Calculated properties

transition-state theory on r2SCAN+rVV10 (no better than guessing on published processes) run on bare Ru(0001) versus amorphous TiO2 with 4.1 OH per nm², initial uptake of tricarbonyl(trimethylenemethane)ruthenium after the inhibitor butylphosphonic acid (100 Pa; a full layer wherever it stays), precursor at 10 Pa (remark: this method missed its lab check on sticking probabilities; first steps on ideal surfaces, not a film's selectivity; one patch of a glass that a learned potential made; this approach missed its lab check on selectivity; uptake on Ru(0001) is rough; uptake on TiO2 may be too high) finished: log10 of the uptake rate on Ru(0001) over that on TiO2 (150 °C) = -56.3, log10 of the uptake rate on Ru(0001) over that on TiO2 (250 °C) = -45.6